Simulation summary

| compound | space group | system | method | remark | result |
|---|---|---|---|---|---|
| Ru2B3 | P63/mmc | dilute Nb solute on Ru's site | DFT (r2SCAN) | - | heat of solution at saturation 1.55 eV; change of volume 4.4 Å³ per solute atom |
| MnP-type NiSi | No. 62 | single aluminum impurity atom | DFT (r2SCAN) | it replaces Si | heat of solution at saturation 0.26 eV; change of volume 1.4 Å³ per solute atom |
| antiperovskite SnMn<sub>3</sub>N | - | single sulfur impurity atom | DFT (r2SCAN) | it replaces N | heat of solution at saturation 1.68 eV; change of volume 21.2 Å³ per solute atom |
| AlPtCa | No. 62 | single manganese impurity atom | DFT (r2SCAN) | it replaces Al | heat of solution at saturation 0.16 eV; change of volume 2.4 Å³ per solute atom; solute moment 4.1 μB |